When CuRhS4 in P21/c is calculated with r²SCAN, the crystallographic density Dx is 5.14 g cm⁻³, the energy above the convex hull of competing phases is 8 meV per atom, the cohesive energy per atom is 3.92 eV/atom and the DOS at EF is 0.31 per eV per atom.
We ran vdW-DF-cx on monoclinic ordered AsTe0.5Se0.5 in P21/m, No. 11 and found that its crystallographic density Dx is 6.01 g cm⁻³ and its DOS at EF is 0.274 per eV per atom.
We ran r²SCAN on rhombohedral ordered InSe0.5S0.5 in R3m, No. 160 and found that its crystallographic density Dx is 4.86 g cm⁻³, its energy above the convex hull of competing phases is 7 meV per atom and its cohesive energy per atom is 3.26 eV/atom.
When BeSiF6 in R-3 is calculated with r²SCAN, the crystallographic density Dx is 3.43 g cm⁻³ and the cohesive energy per atom is 5.04 eV/atom.
When RbAuTe2 in P4/mbm is calculated with r²SCAN, the crystallographic density Dx is 6.14 g cm⁻³, the energy above the convex hull of competing phases is -26 meV per atom and the cohesive energy per atom is 2.81 eV/atom.
We ran r²SCAN on KMn4AsSe3 in Pm and found that its crystallographic density Dx is 3.80 g cm⁻³ and its cohesive energy per atom is 3.56 eV/atom.
When Cs2TlBiSb2 in Cmcm is calculated with r2SCAN+rVV10, the crystallographic density Dx is 6.79 g cm⁻³, the energy above the convex hull of competing phases is 8 meV per atom, the cohesive energy per atom is 2.43 eV/atom and the DOS at EF is 0.34 per eV per atom.
When KPtBi in P213 is calculated with r²SCAN, the crystallographic density Dx is 7.62 g cm⁻³, the energy above the convex hull of competing phases is 20 meV per atom, the cohesive energy per atom is 3.31 eV/atom and the DOS at EF is 0.22 per eV per atom.
When ScVWO7 in R3m is calculated with r²SCAN, the crystallographic density Dx is 3.14 g cm⁻³, the energy above the convex hull of competing phases is 36 meV per atom and the cohesive energy per atom is 6.43 eV/atom.
We ran PBE on tetragonal AuCl4Cs in I4/mcm, No. 140 and found that its crystallographic density Dx is 3.42 g cm⁻³, its energy above the convex hull of competing phases is 30 meV per atom and its cohesive energy per atom is 2.57 eV/atom. Measurements on AuCl4Cs (monoclinic, C2/c) find a density of 4.118 g/cm³.
We ran r2SCAN+U on triclinic Ba2Mo5O10 in P-1, No. 2 and found that its crystallographic density Dx is 5.65 g cm⁻³ and its energy above the convex hull of competing phases is 63 meV per atom.
We ran r²SCAN on monoclinic Be7Co2Si2 in Pm, No. 6 and found that its crystallographic density Dx is 4.11 g cm⁻³, its energy above the convex hull of competing phases is 50 meV per atom, its cohesive energy per atom is 4.27 eV/atom and its DOS at EF is 0.07 per eV per atom.